Computed values

Q: What does HSE06 give for a defect pair of carbon replacing oxygen and titanium replacing zirconium in m-zirconium oxide (charge +1, spin 1/2, on the O site with 3 Zr at a mean 2.09 Å, about C1 symmetry, nucleus: Zr with 7 O at 2.03 to 2.38 Å, 3.16 Å from the atom with the most spin) (remark: not checked against measurements; this charge is never the stable one)?
A: The quadrupole coupling eQVzz/h of ⁹¹Zr is -42.3 MHz and the field-gradient asymmetry η is 0.42.